1. Hf$_4$N$_3$ (R-3m), (0001)-plane biaxial strain: +3%, cell clamped out of plane: DFT-PBEsol density of states within about 0.2 eV of the Fermi level 0.381 states/eV per atom, energy relative to the unstrained cell 38.93 meV/atom, mean in-plane stress, positive in tension 15.01 GPa
2. ordered SrZr$_{0.5}$Hf$_{0.5}$O$_3$ (P2$_1$/c): SevenNet-0 (machine-learned potential) volume 14 Å³/atom
3. Sr4AgCu3 (Pmm2), -0.5% uniaxial strain along [100]: DFT-PBEsol volume 28 Å³/atom
4. Ir$_4$La$_2$Mg$_3$Ca (C222): DFT (r2SCAN) formation energy -0.5 eV/atom
5. Mn$_3$BaO$_4$ (Cmmm), in the unit cell of BaCu$_3$O$_4$: EV93 (remark: doubtful) magnetic moment 1.3 μB/atom
6. BaRh2S6 (P-31m): DFT (r2SCAN) density of states within about 0.2 eV of the Fermi level 0.467 states/eV per atom
7. CaAl2Te4 (I422): hybrid DFT (HSE06) calculated band gap 2.1 eV
8. ordered In$_{0.6}$Ga$_{0.4}$P$_{0.4}$As$_{0.6}$ (Imm2), biaxial ε$_∥$ = -2.4%, (010) plane: hybrid DFT (HSE06) strain normal to the (010) plane 1.571 %
9. ordered PbGe$_{0.75}$Sn$_{0.25}$ (Cmm2), biaxial ε$_∥$ = +1%, (100) plane: hybrid DFT (HSE06) calculated band gap 0.0 eV
10. Mn3CuAl4 (Pmmm): BLYP density of states within about 0.2 eV of the Fermi level 0.823 states/eV per atom, spin polarisation near the Fermi level -48.10 %, largest spin moment on one atom 1.854 μB
11. AgPt$_6$Zr (P4/mmm), biaxial ε$_∥$ = +1.2%, (001) plane: DFT-PBEsol volume 16 Å³/atom
12. ordered Cd$_{0.5}$Mg$_{0.5}$Se$_{0.25}$Te$_{0.75}$ (P3m1): DFT-PBEsol volume 32 Å³/atom
13. C$_9$H$_7$N$_3$OS (P-1): LC-ωPBE calculated smallest direct gap 8.925 eV
14. Ca2ZnSeO6 (R3), on the lattice of Ca2ZnWO6: DFT-PBEsol bulk modulus 53 GPa
15. CuCo (P4/nmm), pressure: 10 GPa: SCAN+rVV10 (remark: doubtful: it includes the strain energy of another functional's geometry) enthalpy relative to the P-3m1 structure 30.28 meV/atom
16. ordered Na$_{0.5}$Li$_{0.5}$ScS$_2$ (P3m1), biaxial ε$_∥$ = -4.5%, (0001) plane: PET-OMAD-S (machine-learned potential) energy relative to the unstrained cell 35.55 meV/atom, mean in-plane stress, positive in tension -7.188 GPa
17. ZnFe$_2$Co (P4mm): PBEsol+DMFT largest lasting moment of a d shell in the paramagnet 2.153 μB, largest instantaneous moment of a d shell 2.505 μB
18. TlLiKSb (R3m): DFT-PBEsol bulk modulus 18 GPa
19. BiFeO (R-3m): DFT-PBEsol (remark: doubtful: it relaxed to a cell whose proportions differ from the given one's by over 8%) magnetic moment 1.2 μB/atom
20. In$_2$CuAg$_2$Ni (P3m1), biaxial ε$_∥$ = -3%, (0001) plane: DFT (r2SCAN) strain normal to the (0001) plane 3.261 %
21. Ni$_4$Pd$_3$Co (I4/mmm): DFT-PBEsol lattice constant a 3.684 Å, lattice constant c 14.25 Å, density 10.53 g/cm³, mean distance to the nearest neighbour 2.538 Å
22. PtCaO$_3$ (P6$_3$mc): HLE17 calculated smallest direct gap 2.396 eV
23. Sn$_3$Ti$_3$Ta$_2$Zr (Amm2): optB88-vdW calculated band gap 0.0 eV
24. UPSe (P4/nmm), +1.6% uniaxial strain along [001]: DFT (r2SCAN) density of states within about 0.2 eV of the Fermi level 0.840 states/eV per atom, spin polarisation near the Fermi level 84.60 %, largest spin moment on one atom 2.426 μB, energy relative to the unstrained cell 1.195 meV/atom, uniaxial stress, positive in tension 1.238 GPa [observed: unstrained UPSe (ZrSiS type, P4/nmm): ordered moment 1.4 μB (for U)]